| Crystal | Space group | Method | Electronic permittivity by r2SCAN |
|---|---|---|---|
| sulvanite Cu3VS4 | - | r²SCAN | 7.00 |
| Si3P2 | Imma | r²SCAN | 8.29 |
| Li2PbS2 | P-3m1 | r²SCAN | 6.27 |
| Na2CdGeS4 | I-4 | r²SCAN | 4.23 |
| SrGaI5 | I-4 | r²SCAN | 3.56 |
| Tl2SnP2S6 | P-3 | r²SCAN | 7.86 |
| Nb2O5 | Pbam | r²SCAN | 6.22 |
| RbCuSe | P4/nmm | r²SCAN | 6.28 |
| BaICl | Pnma | r²SCAN | 3.64 |
| wollastonite-type CaGeO3 | - | r²SCAN | 2.95 |
| B1 YN | - | r²SCAN | 9.64 |
| double perovskite Ca2InNbO6 | - | r²SCAN | 4.39 |
| Cs2Nb3TcO12 | R3m | r²SCAN | 5.00 |
| LiAuF4 | P42/m | r²SCAN | 2.40 |
| RbCuS | Cmcm | r²SCAN | 4.05 |
| SrV2O6 | C2/m | r²SCAN | 3.74 |
| Na2SbAsSe4 | C2 | r²SCAN | 9.25 |
| CsSbF6 | R-3 | r²SCAN | 2.03 |
| NaSr2SbS4 | Cm | r²SCAN | 5.14 |
| Cs2PtSe2 | Immm | r²SCAN | 5.65 |
| NaZn2GaTe4 | I-42m | r²SCAN | 7.18 |
| KNO2 | Cm | r²SCAN | 2.05 |
| Ba2Pb2Al2O7 | P-3m1 | r²SCAN | 4.00 |
| LiZnN | F-43m | r²SCAN | 6.59 |